First-principles data

formula  case  theory  remark  lg(k_des/s⁻¹) at T = 200 °C  lg(k_des/s⁻¹) at T = 300 °C  lg(k_des/s⁻¹) at T = 400 °C
NO adsorbed on the Ru(10-15) surface  -  detailed balance with unit sticking on r2SCAN+rVV10//rev-vdW-DF2  the same calculation in rev-vdW-DF2 missed its lab check on binding energies  -18.3  -12.2  -7.8
Hdmap adsorbed on Ni/Si-terminated NiSi(010) (axes b < a < c)  Hdmap: 1-dimethylamino-2-propanol  detailed balance with unit sticking on rev-vdW-DF2  this method missed its lab check on binding energies  4.8  7.2  8.9